First-principles data

PET-OMat-S (machine-learned potential) run on PtNiCo2Ge2Si2 [P4mm], 2 + 2 superlattice finished: single-crystal elastic constant C44 = 86.58 GPa, νH = 0.350
PET-MAD-S 1.6 (machine-learned potential) run on ordered HfMo0.5W0.5N2 [P-6m2], 1 + 1 superlattice finished: single-crystal elastic constant C44 = 161.2 GPa, νH = 0.240, longitudinal sound speed in the polycrystalline material = 5.922 km/s, polycrystalline transverse sound velocity = 3.463 km/s, ΘD (elastic) = 520.3 K
Stillinger-Weber (force field) run on CdHgSTe [R3m] finished: single-crystal elastic constant C44 = 21.16 GPa, maximum zone-centre vibrational frequency of the computational cell = 346.9 cm^-1, νH = 0.308, longitudinal sound speed in the polycrystalline material = 3.350 km/s, polycrystalline transverse sound velocity = 1.764 km/s, ΘD (elastic) = 191.1 K
PET-OMAD-S (machine-learned potential) run on ordered InP0.5As0.5 [P-4m2] finished: single-crystal elastic constant C44 = 37.69 GPa, νH = 0.295, hardness (Vickers, empirical estimate) = 4.239 GPa, longitudinal sound speed in the polycrystalline material = 4.306 km/s, polycrystalline transverse sound velocity = 2.323 km/s, ΘD (elastic) = 258.1 K